Calculated properties

formula & space group & case & theory & remark & result \\
\hline
scheelite-type UGeO$_4$ & - & - & MVS & - & net magnetic moment 0.3 μB per atom \\
RbGaSbH & P3m1 & - & HSE & - & lattice constant a 4.393 Å; lattice constant c 6.382 Å; density 4.327 g/cm³; mean distance to the nearest neighbour 2.177 Å; shortest distance between two atoms 1.637 Å \\
KGaSe$_2$ & C2/c & - & SCAN+rVV10 & doubtful: it includes the strain energy of another functional's geometry & formation energy -1.0 eV per atom \\
ordered AlP$_{0.6}$Sb$_{0.4}$ & Imm2 & neutral aluminum antisite on the phosphorus site (Al$_{\mathrm{P}}$) (site 2 of 2), 50-atom supercell, referenced to the pure elements & r2SCAN+D4 & doubtful: it includes the strain energy of another functional's geometry & formation energy 4.0 eV \\
MnBr$_2$ & P6$_3$mc & - & rev-vdW-DF2 & - & volume 26 Å³ per atom \\
MnPt$_2$Sn$_4$ & R$\bar{3}$m & - & GGA-PBEsol & - & bulk modulus 102 GPa \\
V$_4$InC$_2$As & P$\bar{6}$m2 & - & r²SCAN & - & formation energy -0.6 eV per atom \\
KGdS$_2$ & R$\bar{3}$m & neutral missing gadolinium atom (v$_{\mathrm{Gd}}$), 28 atoms per supercell & GGA-PBEsol & - & mean outward shift of the defect site's first shell of neighbours 0.178 Å; largest shift of a host atom 0.195 Å \\